DFT results

* WSn3S3Se5 in P3m1: HSE03 calculated band gap 0.00 eV
* K2Tl3InBr6 in C2, No. 5, (001) biaxial strain, ε = +0.5%: AM05 calculated band gap 2.58 eV
* 2H-gallium(II) sulfide, [1-100], [0001] shear strain component = +3.6%: GW (G0W0@HSE06) calculated band gap 2.94 eV [experimental value: unstrained GaS (P63/mmc): band gap = 2.5 eV]
* CaCdSn in P6_3mc, No. 186: HSE06 calculated band gap 0.00 eV
* CdNSe3 in R-3: HISS calculated band gap 0.00 eV
* NaZnAs in P4/nmm, No. 129: r2SCAN calculated band gap 0.93 eV
* InB4PSb4 in I-4: GW (G0W0@HSE06) calculated band gap 1.38 eV
* HfZrSnTe6 in P3m1: HSE06 calculated band gap 0.00 eV
* MgCd2Zn3Se6 in P3m1, No. 156, using the MgCd2Zn3S6 cell parameters: HSE06 calculated band gap 2.17 eV
* indium(III) nitride in F-43m, No. 216, (001) biaxial strain, ε = +1.6%: optB88-vdW calculated band gap 0.00 eV [experimental value: unstrained InN (zincblende, F-43m): band gap = 0.61 eV (direct)]
* InGa5Sb6 in P3m1, No. 156: M06-HF calculated band gap 4.96 eV
* HfMnAuRh in F-43m, on the lattice of HfMnRuRh: OFR2 calculated band gap 0.00 eV
* Ti2TaW2N5 in P3m1: HSEsol+SOC calculated band gap 0.00 eV
* BeZn2Se2Te in P3m1, No. 156: LDA calculated band gap 1.11 eV
* ordered Ti2P0.5As0.5Bi in P2/m, No. 10: HSE06 calculated band gap 0.00 eV
* rubidium dibromoiodide in R-3m, No. 166, using the KIBr2 cell parameters: LDA calculated band gap 1.66 eV